Calculated properties

According to hybrid DFT (HSE06), a complex of a Hf atom occupying an Al lattice site and a Mg atom occupying an Al lattice site in α-alumina (No. 167) (charge +1, spin 1/2, about C1 symmetry, nucleus: Al with 6 O at 1.81 to 2.00 Å, 1.84 Å from the atom with the most spin) has a ²⁷Al CQ of -3.42 MHz, an EFG asymmetry parameter η of 0.80, a N↑ − N↓ in the atom's Voronoi cell of -0.009 electrons, a site-projected net spin of s character (PAW sphere) of -0.003 electrons, a Np↑ − Np↓ in the atom's PAW sphere of -0.005 electrons and a d-projected spin magnetization within the atom's PAW sphere of -0.002 electrons.
According to r2SCAN on HSE06 geometries, a complex of a Mg atom occupying an Al lattice site and a vacancy on the Al sublattice in wurtzite aluminum nitride (charge -1, spin 3/2, about Cs symmetry, nucleus: Al with 4 N at 1.83 to 1.90 Å, 1.83 Å from the atom with the most spin, mean of 2 alike) has a ²⁷Al CQ of -4.38 MHz and a N↑ − N↓ in the atom's Voronoi cell of 0.002 electrons.